Computed values

1. Pm-3m ScPt3(100) on P-3m1 CaZn2P2(10-11): r2SCAN+rVV10 (remark: this method failed a lab check: work of separation) interface separation energy 1.95 J/m²
2. P21/m HfSe3(001) on Pn-3m Cu2O(110): r2SCAN+rVV10 interface separation energy 0.775 J/m², shortest film–substrate distance 2.28 Å, interfacial dipole 0.236 eV